Calculated properties

compound	symmetry	case	functional	Sharvin conductance per unit area through the (111) plane [×10¹⁵ S/m²]
AlPt$_2$	Pnma, #62	r²SCAN geometry, b < a < c setting	PBEsol	0.468